GaBP2 in P3m1 (ε_biax = +0.8% in the (11-20) plane) was studied in M08-HX, where its calculated bandgap energy equals 2.98 eV. Within PBEsol, MoCo in Pnma is found to have a mean density of states in a window of roughly ±0.2 eV centred on EF of 1.142 states/eV per atom, a VRH shear modulus G of 109.7 GPa, a Hill Young's modulus EH of 291.1 GPa, an isotropic Poisson ratio (VRH) of 0.326, an aggregate compressional wave velocity VP of 6.447 km s⁻¹ and a transverse sound velocity vt of the polycrystalline aggregate of 3.274 km s⁻¹. Within PBEsol, LaFeO3 in Imma (ε_biax = -1.6% in the (001) plane) (remark: doubtful) is found to have a total energy per atom referenced to zero strain of 5.313 meV per atom and an average in-plane stress (σxx + σyy)/2 (tensile > 0) of -4.973 GPa. Within HISS, Ta3Ti2W3 in Immm (uniaxial strain ∥ [001]: +1.6%, transverse dimensions constant) is found to have a calculated bandgap energy of 0.00 eV. Within HSE06+D3, C10H6O2 in P-1 is found to have a calculated lowest direct band-gap energy E_dir of 3.832 eV. Within PBEsol, LiCu4S4 in P-3m1 is found to have a mean density of states in a window of roughly ±0.2 eV centred on EF of 0.248 states/eV per atom. SnSTe in F-43m was studied in revTPSS, where its calculated bandgap energy equals 0.00 eV. Within PBEsol, Sr3Ag2Zn2Sb4 in P-3m1 is found to have an average volume per atom of 27.2 A^3/atom. Within LDA, HfZr4Ag in P4/mmm is found to have an average volume per atom of 20.5 A^3/atom. Within PBEsol, MgZn3O4 in Pm (+0.75% axial strain in the [001] direction) is found to have an average volume per atom of 11.9 A^3/atom. ZrTa3C3Si in R3m was studied in r2SCAN, where its average volume per atom equals 13.0 A^3/atom. Cd2SnSe3S in Cm (Cm-ordered, unlike-pair fraction 67%) was studied in PBEsol, where its average volume per atom equals 28.0 A^3/atom. CoRu2PdGe4 in Pm was studied in PET-OMat-S (machine-learned potential), where its incompressibility equals 157 GPa. C6H2B2Cl2O4 in P-1 (at 2 GPa) was studied in HSE06+D3(BJ), where its calculated lowest direct band-gap energy E_dir equals 4.456 eV. Within PBEsol, SrGd2NiO5 in Immm is found to have an average volume per atom of 13.2 A^3/atom. Ag2Cu2Zn in R-3m was studied in HSE06, where its formation enthalpy equals 0.03 eV/atom.